First-principles data

| Formula | Space group | Case | Functional | Result |
|---|---|---|---|---|
| Ga₈PAs₇ | #160 | at the lattice parameters of In₈PAs₇ | r2SCAN | mean distance to the nearest neighbour 2.621 Å; mean distance from the Ga site to its 4 nearest neighbours 2.634 Å |
| ZrOSe | #129 | at the lattice parameters of ZrOS | r2SCAN | mean distance to the nearest neighbour 2.376 Å; mean distance from the Se site to its 13 nearest neighbours 2.924 Å |
| NiCu5Sn2 | Amm2 | on the lattice of AgCu5Sn2 | PBEsol | mean distance to the nearest neighbour 2.609 Å; mean distance from the Ni site to its 12 nearest neighbours 2.731 Å |
| CsAu₃Se₂ | #164 | at the lattice parameters of CsAu₃Te₂ | HSE06 | mean distance to the nearest neighbour 2.725 Å; mean distance from the Se site to its 3 nearest neighbours 2.438 Å |